{"formula": "CuSnF6", "sg": "P-31c", "xc": "r²SCAN", "ρ_calc [g/cm3]": 4.833, "mean NN distance [Å]": 1.983, "a-axis lattice constant [Å]": 4.994, "unit cell dimension c [Å]": 9.426, "⟨dNN⟩ (Sn site, 6-fold coordination) [Å]": 1.980}
{"formula": "Pd3Co5", "sg": "Pmm2", "xc": "PBEsol", "ρ_calc [g/cm3]": 10.50, "mean NN distance [Å]": 2.485, "a-axis lattice constant [Å]": 2.604, "unit-cell parameter b [Å]": 8.314, "unit cell dimension c [Å]": 4.485, "⟨dNN⟩ (Pd site, 12-fold coordination) [Å]": 2.600}
{"formula": "CaMg6Lu", "sg": "P-6m2", "xc": "PBEsol", "ρ_calc [g/cm3]": 3.016, "mean NN distance [Å]": 3.207, "a-axis lattice constant [Å]": 6.651, "unit cell dimension c [Å]": 5.187, "⟨dNN⟩ (Lu site, 12-fold coordination) [Å]": 3.280}
{"formula": "C6H8N2Se2", "sg": "P21/c", "xc": "r2SCAN+D3(BJ)", "ρ_calc [g/cm3]": 2.170, "mean NN distance [Å]": 1.287, "a-axis lattice constant [Å]": 3.757, "unit-cell parameter b [Å]": 12.16, "unit cell dimension c [Å]": 8.931, "β (conventional cell) [deg]": 93.75}
{"formula": "NbO2", "sg": "Fm-3m", "xc": "r²SCAN", "ρ_calc [g/cm3]": 6.755, "mean NN distance [Å]": 2.152, "a-axis lattice constant [Å]": 4.971, "shortest Nb nearest-neighbor distance [Å]": 2.152, "measured": "NbO2 (I41/a): density 5.9 g/cm³ (X-ray)"}
{"formula": "BeZn3S3Se", "sg": "Cm", "xc": "PBEsol", "ρ_calc [g/cm3]": 4.230, "mean NN distance [Å]": 2.233, "a-axis lattice constant [Å]": 13.92, "unit-cell parameter b [Å]": 3.733, "unit cell dimension c [Å]": 6.495, "β (conventional cell) [deg]": 117.8}
{"formula": "Hf2Zr4RuSn2", "sg": "Amm2", "xc": "PBEsol", "ρ_calc [g/cm3]": 9.334, "mean NN distance [Å]": 2.835, "a-axis lattice constant [Å]": 3.416, "unit-cell parameter b [Å]": 13.81, "unit cell dimension c [Å]": 7.996, "⟨dNN⟩ (Ru site, 6-fold coordination) [Å]": 2.643}
{"formula": "Ba2SnTiO6", "sg": "Fm-3m", "case": "uniaxial strain ε = -3% along [110]", "xc": "HSE06", "ρ_calc [g/cm3]": 6.819, "mean NN distance [Å]": 2.135, "shortest Sn nearest-neighbour distance [Å]": 2.051, "maximum first-shell bond length around tin [Å]": 2.091, "average Poisson strain [%]": 0.787}
{"formula": "NbCu3", "sg": "I4/mmm", "xc": "r²SCAN", "ρ_calc [g/cm3]": 8.963, "mean NN distance [Å]": 2.574, "a-axis lattice constant [Å]": 4.204, "unit cell dimension c [Å]": 5.945, "⟨dNN⟩ (Cu site, 12-fold coordination) [Å]": 2.707}
{"formula": "CoFe3PdNi3", "sg": "Imm2", "xc": "PBEsol", "ρ_calc [g/cm3]": 9.279, "mean NN distance [Å]": 2.488, "a-axis lattice constant [Å]": 3.548, "unit-cell parameter b [Å]": 3.557, "unit cell dimension c [Å]": 14.44, "⟨dNN⟩ (Co site, 12-fold coordination) [Å]": 2.521}
{"formula": "AuGa2PSe2", "sg": "I-4m2", "xc": "r²SCAN", "ρ_calc [g/cm3]": 6.302, "mean NN distance [Å]": 2.434, "a-axis lattice constant [Å]": 3.926, "unit cell dimension c [Å]": 17.96, "⟨dNN⟩ (Au site, 4-fold coordination) [Å]": 2.599}
{"formula": "In3B2P5", "sg": "P4/mmm", "xc": "r²SCAN", "ρ_calc [g/cm3]": 4.990, "mean NN distance [Å]": 2.365, "a-axis lattice constant [Å]": 2.960, "unit cell dimension c [Å]": 19.78, "⟨dNN⟩ (B site, 5-fold coordination) [Å]": 2.188}
{"formula": "WSn2PtTe8", "sg": "P3m1", "xc": "rev-vdW-DF2", "ρ_calc [g/cm3]": 7.985, "mean NN distance [Å]": 2.865, "a-axis lattice constant [Å]": 4.003, "unit cell dimension c [Å]": 24.54, "⟨dNN⟩ (W site, 6-fold coordination) [Å]": 2.805}
{"formula": "Ba2C3", "sg": "Pnnm", "xc": "HSE06", "ρ_calc [g/cm3]": 4.445, "mean NN distance [Å]": 1.941, "a-axis lattice constant [Å]": 6.776, "unit-cell parameter b [Å]": 7.516, "unit cell dimension c [Å]": 4.558, "⟨dNN⟩ (Ba site, 5-fold coordination) [Å]": 2.907}
{"formula": "LiGe2P3", "sg": "Cc", "xc": "r²SCAN", "ρ_calc [g/cm3]": 3.347, "mean NN distance [Å]": 2.316, "a-axis lattice constant [Å]": 6.645, "unit-cell parameter b [Å]": 11.75, "unit cell dimension c [Å]": 6.559, "β (conventional cell) [deg]": 108.2}
{"formula": "Pb2SeS", "sg": "P-4m2", "xc": "r²SCAN", "ρ_calc [g/cm3]": 5.746, "mean NN distance [Å]": 2.886, "a-axis lattice constant [Å]": 4.772, "unit cell dimension c [Å]": 6.668, "⟨dNN⟩ (Pb site, 4-fold coordination) [Å]": 2.912}
{"formula": "Zr8Au2GaPd", "sg": "P422", "xc": "r²SCAN", "ρ_calc [g/cm3]": 8.668, "mean NN distance [Å]": 2.830, "a-axis lattice constant [Å]": 6.776, "unit cell dimension c [Å]": 5.424, "⟨dNN⟩ (Au site, 10-fold coordination) [Å]": 2.862}
{"formula": "TiGa7", "sg": "Fm-3m", "case": "+0.5% biaxial strain in the (001) plane", "xc": "r²SCAN", "ρ_calc [g/cm3]": 6.679, "mean NN distance [Å]": 2.862, "shortest Ga nearest-neighbour distance [Å]": 2.862, "maximum first-shell bond length around gallium [Å]": 2.876, "lattice strain Δd/d0 of the (001) planes [%]": -0.461}
{"formula": "Nb2SeS", "sg": "Fmm2", "xc": "r²SCAN", "ρ_calc [g/cm3]": 7.369, "mean NN distance [Å]": 2.560, "a-axis lattice constant [Å]": 6.738, "unit-cell parameter b [Å]": 6.793, "unit cell dimension c [Å]": 23.39}
{"formula": "HgTa2O6", "sg": "P42/mnm", "xc": "PBEsol", "ρ_calc [g/cm3]": 9.530, "mean NN distance [Å]": 2.012, "a-axis lattice constant [Å]": 4.907, "unit cell dimension c [Å]": 9.532, "⟨dNN⟩ (Hg site, 6-fold coordination) [Å]": 2.361}
{"formula": "Sn2Sb2O7", "sg": "C2/m", "xc": "r²SCAN", "ρ_calc [g/cm3]": 6.596, "mean NN distance [Å]": 2.026, "a-axis lattice constant [Å]": 8.478, "unit-cell parameter b [Å]": 6.570, "unit cell dimension c [Å]": 5.362, "β (conventional cell) [deg]": 91.46}
{"formula": "Fe4Co3Ni", "sg": "I4/mmm", "xc": "PBEsol", "ρ_calc [g/cm3]": 8.677, "mean NN distance [Å]": 2.418, "a-axis lattice constant [Å]": 3.969, "unit cell dimension c [Å]": 11.15, "⟨dNN⟩ (Ni site, 12-fold coordination) [Å]": 2.551}
{"formula": "Hf4C3N", "sg": "Cmmm", "xc": "r²SCAN", "ρ_calc [g/cm3]": 12.99, "mean NN distance [Å]": 2.298, "a-axis lattice constant [Å]": 6.514, "unit-cell parameter b [Å]": 9.209, "unit cell dimension c [Å]": 3.256, "⟨dNN⟩ (N site, 6-fold coordination) [Å]": 2.311}
{"formula": "KScSe2", "sg": "P4/mbm", "xc": "r²SCAN", "ρ_calc [g/cm3]": 3.507, "mean NN distance [Å]": 2.835, "a-axis lattice constant [Å]": 7.893, "unit cell dimension c [Å]": 3.679, "⟨dNN⟩ (Sc site, 4-fold coordination) [Å]": 2.625}
{"formula": "Mg4Ta2O9", "sg": "P3c1", "xc": "PBEsol", "ρ_calc [g/cm3]": 6.194, "mean NN distance [Å]": 1.979, "a-axis lattice constant [Å]": 5.173, "unit cell dimension c [Å]": 13.95}
{"formula": "Zn3P2", "sg": "R-3c", "xc": "r²SCAN", "ρ_calc [g/cm3]": 4.974, "mean NN distance [Å]": 2.365, "a-axis lattice constant [Å]": 6.200, "unit cell dimension c [Å]": 15.53, "⟨dNN⟩ (P site, 6-fold coordination) [Å]": 2.487, "measured": "Zn3P2 (tetragonal, P42/nmc): density 4.55 g/cm³ (286 K)"}
{"formula": "SrHgF4", "sg": "Cmcm", "xc": "HSE06", "ρ_calc [g/cm3]": 5.384, "mean NN distance [Å]": 2.344, "a-axis lattice constant [Å]": 4.174, "unit-cell parameter b [Å]": 17.91, "unit cell dimension c [Å]": 6.008, "⟨dNN⟩ (Hg site, 6-fold coordination) [Å]": 2.314}
{"formula": "carbon tetrabromide", "sg": "C2/c", "xc": "r2SCAN+D3(BJ)", "ρ_calc [g/cm3]": 3.697, "mean NN distance [Å]": 1.945, "a-axis lattice constant [Å]": 10.80, "unit-cell parameter b [Å]": 5.705, "unit cell dimension c [Å]": 10.94, "β (conventional cell) [deg]": 117.9}
{"formula": "Zr6Mo", "sg": "R-3", "xc": "r²SCAN", "ρ_calc [g/cm3]": 6.951, "mean NN distance [Å]": 2.819, "a-axis lattice constant [Å]": 13.01, "unit cell dimension c [Å]": 3.147, "⟨dNN⟩ (Mo site, 8-fold coordination) [Å]": 2.901}
{"formula": "C8O4Te2", "sg": "Pnnm", "xc": "r2SCAN+D3(BJ)", "ρ_calc [g/cm3]": 3.050, "mean NN distance [Å]": 1.381, "unit-cell parameter b [Å]": 8.759, "unit cell dimension c [Å]": 12.16, "⟨dNN⟩ (Te site, 2-fold coordination) [Å]": 2.071}
{"formula": "RbTaBr6", "sg": "R-3m", "xc": "HSE06", "ρ_calc [g/cm3]": 4.061, "mean NN distance [Å]": 2.656, "a-axis lattice constant [Å]": 10.84, "unit cell dimension c [Å]": 8.984, "first-shell ⟨d⟩ at the Br site [Å]": 2.512}
{"formula": "Ir3Ge", "sg": "Pm-3m", "xc": "r²SCAN", "ρ_calc [g/cm3]": 18.85, "mean NN distance [Å]": 2.725, "a-axis lattice constant [Å]": 3.853, "⟨dNN⟩ (Ir site, 12-fold coordination) [Å]": 2.725}